Calculated properties

Formula  System  Method  Remark  Result
(110) surface of tungsten, initially bare, with 28.3 hydrogen atoms added per square nanometer  recoil ejection of WH from the surface, collective outward surface-normal recoil of 11.28 eV on WH, 10 W-W and 4 W-H substrate bonds, W 1.73 Å below the highest atom, 0.85 nm² cell, 0 K, one trajectory  r2SCAN molecular dynamics  -  potential energy change at 178.2 fs 8.92 eV; potential energy change at 249.14 fs 7.97 eV; potential energy change at 332.56 fs 7.97 eV; potential energy change at 420.19 fs 8.39 eV
reconstructed OH-terminated amorphous SiO2 surface with 4.1 HF/nm² added  recoil ejection of SiF2(OH) from the surface, T = 0 K, supercell area 1.45 nm², one trajectory following a 15.33 eV outward normal recoil of the whole SiF2(OH) species, with its Si atom 2.76 Å deeper than the topmost atom and 1 Si–O bond to the surface  r2SCAN molecular dynamics  a learned potential made the glass  potential energy change at 8.8 fs 1.72 eV; potential energy change at 19.3 fs 3.73 eV; potential energy change at 29.8 fs 5.42 eV; potential energy change at 43.3 fs 7.38 eV; potential energy change at 59.8 fs 8.97 eV; potential energy change at 85.3 fs 11.01 eV
Cl-terminated Si0.5Ge0.5(100)-(2×1) (one Cl per dimer atom)  one impact of a neutral 50 eV Ar atom, at 55° polar incidence onto a 0 K slab, trajectory passing 1.64 Å from Cl 2.0 Å over the top and 1.44 Å from Cl 1.9 Å over the top, depths measured from the host's highest atom, positive downward, negative above  r2SCAN molecular dynamics  one trajectory, not a mean  potential energy change at 26.8 fs 3.19 eV; potential energy change at 31.2 fs 4.81 eV; potential energy change at 38.9 fs 12.23 eV; potential energy change at 46.4 fs 4.40 eV; potential energy change at 63.3 fs 6.40 eV; potential energy change at 81.2 fs 11.40 eV
Si(100)-(2×1), with one F on each dimer atom  one impact of a neutral 5 eV F atom, incident along the normal, aimed at a point 0.1 Å from the highest Si atom, on a line that passes 0.59 Å from F 1.5 Å above the top and 0.10 Å from Si at the top, slab at 0 K, depths below the host's highest atom, negative above it  r2SCAN molecular dynamics  the total energy wasn't well conserved; one trajectory, not a mean  potential energy change at 459.1 fs -0.23 eV
Mo(110), with half a layer of O in threefold hollows (2×1)  one impact of a neutral 50 eV Ar atom, incident along the normal, aimed at a point 0.1 Å from the highest atom, which is O, on a line that passes 0.10 Å from O 1.1 Å above the top and 1.65 Å from Mo at the top, slab at 0 K, depths below the host's highest atom, negative above it  r2SCAN molecular dynamics  one trajectory, not a mean  potential energy change at 36.9 fs 12.15 eV; potential energy change at 70.3 fs 23.26 eV; potential energy change at 93.5 fs 28.59 eV; potential energy change at 115.3 fs 33.10 eV; potential energy change at 138.9 fs 35.39 eV; potential energy change at 180.9 fs 25.86 eV
initially bare monoclinic HfO2(-111), then modified (O replaced by S: 3.1 per nm²)  recoil ejection of S from the surface, kick along the outward normal to the S atom, which has 2 S-Hf bonds to the surface and is outermost, 1.31 nm² cell at 0 K, one trajectory after a recoil of 7.964 eV  r2SCAN molecular dynamics  -  potential energy change at 95.75 fs 6.74 eV
bare amorphous Al2O3  one impact of a neutral 25 eV Ar atom, incident along the normal, aimed at a point 0.1 Å from the highest atom, which is O, on a line that passes 0.10 Å from O at the top and 1.49 Å from Al 0.5 Å below the top, slab at 0 K, depths below the host's highest atom, negative above it  r2SCAN molecular dynamics  the total energy wasn't well conserved; one trajectory, not a mean; a learned potential made the glass  potential energy change at 62.6 fs 11.41 eV; potential energy change at 103.8 fs 13.98 eV; potential energy change at 146.3 fs 11.97 eV; potential energy change at 186.8 fs 11.75 eV; potential energy change at 261.4 fs 9.37 eV; potential energy change at 297.4 fs 8.83 eV
clean Cu(111)  one impact of a neutral 50 eV Ar atom, angle to normal: 55°, impact parameters: 1.26 Å and 0.38 Å (two top-layer Cu atoms), slab temperature: 0 K, depth origin: topmost host atom, positive downward  r2SCAN molecular dynamics  one trajectory, not a mean  potential energy change at 26.1 fs 5.29 eV; potential energy change at 30.7 fs 9.06 eV; potential energy change at 41.4 fs 13.04 eV; potential energy change at 56.2 fs 7.10 eV; potential energy change at 71.5 fs 6.38 eV; potential energy change at 86.8 fs 8.23 eV